DFT results

Ag3ZrF7 (Cm) | DFT-PBEsol | softest optical mode frequency at q = 0 (negative if unstable): 33.00 cm-1 | average high-frequency dielectric constant: 3.284 | isotropically averaged refractive index n(λ → ∞): 1.812